Calculated properties

1. aqueous reaction of water with the WO3 model cluster WO2(OH)-OWO2OH that breaks the W–O bond, 1 further explicit water, in pure water, hydrolysis: ωB97M-V/SMD//B3LYP-D4 (remark: this method missed its lab check; the metal has fewer neighbors than in many solids, so may react far more easily than its film; the metal may hold too few waters; ωB97M-V's barriers on metals are below measured ones; forms with a further bridge, which can be much lower, were left out) Gibbs energy barrier at 25 °C (largest rise from the reactants or any minimum reached first) 34.2 kJ/mol, log10 of the Eyring rate per bond in s⁻¹ (25 °C, in pure water) 6.8
2. amorphous SiO2 on β-Ga2O3(-201), Si atom (bonded to 4 O at 1.60 to 1.74 Å; 2.9 Å from the defect's centre; 0.3 Å into the amorphous SiO2 from the interface) at an O vacancy (charge 0; 1.3 Å into the amorphous SiO2 from the interface) in a stack: HSE06 (remark: one small model of the interface) intrinsic-atomic-orbital (IAO) charge of Si (ground state) 1.81 e
3. gaseous SiHClI, name: chloroiodosilyl radical: binary-encounter-Bethe (BEB) theory on G0W0 levels//ωB97X-D3(BJ) (remark: not checked against measurements) total electron-impact ionization cross section at 10 eV 0.157 Å², total electron-impact ionization cross section at 12 eV 1.01 Å², total electron-impact ionization cross section at 15 eV 3.10 Å², total electron-impact ionization cross section at 20 eV 6.37 Å², total electron-impact ionization cross section at 30 eV 10.3 Å², total electron-impact ionization cross section at 50 eV 12.6 Å²
4. ScAl (Pm-3m), Sn migration by the vacancy mechanism, starting from Sn on Sc's site and a vacancy of Sc, whose lowest pair has Sn moved to Al's site: optB86b-vdW on r2SCAN geometries (remark: not checked against measurements; the whole cell distorts, so it may depend on the cell's size; an upper bound; activation energies built on it missed their lab check) migration barrier (in all three dimensions) 1.48 eV, top of the highest hop in which the guest moves (above the lowest guest-vacancy pair) 1.34 eV
5. GaP (F-43m), recoiling Ga atom, bonded to 4 P, 144-atom cell at 0 K, kicked along [-1 1 0.2], 43° from pointing at a bonded neighbour, on a line that passes 0.5 Å from the Ga atom 3.8 Å ahead: r2SCAN molecular dynamics greatest kinetic energy of any other atom (after a recoil of 6.91 eV) 1.4 eV, greatest kinetic energy of any other atom (after a recoil of 8.29 eV) 1.8 eV, greatest kinetic energy of any other atom (after a recoil of 9.95 eV) 2.2 eV, greatest kinetic energy of any other atom (after a recoil of 11.9 eV) 2.5 eV, greatest kinetic energy of any other atom (after a recoil of 13.1 eV) 1.6 eV, greatest kinetic energy of any other atom (after a recoil of 14.3 eV) 1.7 eV
6. substitutional O at the C site near the interface between SiO2 and the polar faces of 4H-SiC, 0.1 Å into the amorphous SiO2 from interface 2, the C face, (000-1), of 4H-SiC against SiO2, at a site bonded to 4 Si: HSE06 (remark: one site in one model; this method missed its lab check) transition level above valence band of 4H-SiC (+2/+1) 1.70 eV, transition level below conduction band of 4H-SiC (+2/+1) 1.43 eV, transition level above valence band of amorphous SiO2 (+2/+1) 4.04 eV, transition level below conduction band of amorphous SiO2 (+2/+1) 3.43 eV, transition level above valence band of 4H-SiC (+1/0) 1.83 eV, transition level below conduction band of 4H-SiC (+1/0) 1.31 eV
7. HfSiO4/Si(001) interface with a nearby oxygen vacancy, 0.4 Å into the amorphous HfSiO4 from interface 1, the upper (001) face of Si against HfSiO4, total charge 0, reaction: the O vacancy + H2 → 2 H on its cations: r2SCAN + harmonic transition-state theory (remark: one path at one site in one model; only H's modes are counted; no tunnelling; not checked against measurements) kinetic isotope effect on the forward rate, hydrogen over deuterium (at 125 °C) 2.8, kinetic isotope effect on the forward rate, hydrogen over deuterium (at 400 °C) 2.3, kinetic isotope effect on the reverse rate, hydrogen over deuterium (at 125 °C) 1.7, kinetic isotope effect on the reverse rate, hydrogen over deuterium (at 400 °C) 1.6
8. zinc-blende ZnS (F-43m, cubic), beryllium on the zinc site next to a missing zinc atom, in the lowest form on its migration path: r²SCAN (remark: not checked against measurements) relaxation volume (charge -2, Fermi level at the valence band top) -19.6 Å³, relaxation volume (charge -2, Fermi level at the conduction band bottom) -38.4 Å³